{"compound": "Ru_n cluster (n = 3) on silylated α-cristobalite SiO2(101) (OSiMe3 coverage 2.4 nm⁻², OH coverage 2.4 nm⁻²)", "system": "no reaction with the surface", "method": "PBEsol", "remark": "the same calculation in r2SCAN+rVV10 missed its lab check; may include a change of the surface itself; an atom lies within the surface; rests on an intact structure that is metastable against reacting with the surface; the flat form isn't level", "flat-lying to heaped or upright conversion energy [eV]": 0.03}
{"compound": "ferroelectric orthorhombic HfO2", "system": "vacancy–zirconium complex (v_O–Zr_Hf), charge +1, spin 1/2, on the O site with 3 Hf at a mean 2.10 Å, about C1 symmetry, nucleus: Hf with 6 O at 2.01 to 2.22 Å, 3.92 Å from the atom with the most spin", "method": "PBEsol on HSE06 geometries", "remark": "the electron may be partly the host's own", "N↑ − N↓ in the atom's Voronoi cell [electrons]": 0.136}
{"compound": "reaction Rh(CH3C(O)CHC(CH2)O)(acac)2* → Rh(acac)2* + CH3C(O)CHC(CH2)O* on Rh(100)", "system": "acac: acetylacetonate", "method": "harmonic transition-state theory on optB88-vdW//rev-vdW-DF2", "remark": "the same calculation in rev-vdW-DF2 missed its lab check on barriers; close to its periodic image, so may depend on the cell's size; the barrier may be too low, as DFT didn't follow the whole path", "log10 of the forward rate coefficient in s⁻¹ at 200 °C": 2.3, "log10 of the forward rate coefficient in s⁻¹ at 300 °C": 4.2, "log10 of the forward rate coefficient in s⁻¹ at 400 °C": 5.5, "log10 k_b (s⁻¹ per site, unit coverages) at 300 °C": 3.1}
{"compound": "bare CoSi2(111), ending in a Si-Co-Si trilayer", "system": "surface Co atom (bonded to 7 Si, and to I of the adsorbate; 0.5 Å below the adsorbate-free surface's top heavy atom; one of 2 alike) beside intact adsorbed TiI4, coverage 0.91 per nm²", "method": "r2SCAN on r2SCAN+rVV10 geometries", "remark": "partly dissociated, with a bond stretched by over 18%; at best metastable, as a reacted form is lower", "initial-state Bader charge of Co (no core hole) [e]": -0.88, "final-state Bader charge of Co, including the core-hole charge [e]": -0.61}